Calculated properties

Ge₄TeSe₇ [P3m1, No. 156] was studied in PBEsol (remark: doubtful: the cell and its end members may not have kept one structure), where its GeTe₂–GeSe₂ mixing energy (P3̄m1 endmembers as reference) equals 14.18 meV atom⁻¹.